{"compound": "ordered Ta0.5Nb0.5N", "space_group": "No. 187", "method": "PBEsol", "lattice constant a [Å]": 2.930, "lattice constant c [Å]": 17.19, "density [g/cm³]": 11.77, "mean distance to the nearest neighbour [Å]": 2.214}
{"compound": "ordered AlP0.5Sb0.5", "space_group": "No. 160", "system": "[0001] axis strained uniaxially by -1%", "method": "GLLB-SC", "hole mass (harmonic mean over directions) [m_e]": 0.258}
{"compound": "ErNi4Ag", "space_group": "F-43m", "system": "-0.5% biaxial strain in the (001) plane", "method": "PBEsol", "remark": "doubtful", "density of states within about 0.2 eV of the Fermi level [states/eV per atom]": 2.023, "spin polarisation near the Fermi level [%]": -55.13, "energy relative to the unstrained cell [meV/atom]": -41.25}
{"compound": "ZrTaPdZn", "space_group": "No. 99", "method": "MACE-MPA-0 (machine-learned potential)", "volume [Å³ per atom]": 17.3}
{"compound": "ZnPtO3", "space_group": "No. 63", "system": "at 4 gigapascals", "method": "mBJ", "computed smallest direct gap [eV]": 2.606}
{"compound": "InGa2PAs2", "space_group": "No. 156", "system": "[1-100] axis strained uniaxially by -1.2%", "method": "GFN1-xTB (tight binding)", "volume [Å³ per atom]": 24.0}
{"compound": "Cu2InAlO4", "space_group": "P-3m1", "method": "PBEsol", "volume [Å³ per atom]": 11.7}
{"compound": "NaNbSe2", "space_group": "No. 194", "method": "GW (G0W0@PBE)", "computed band gap [eV]": 0.84}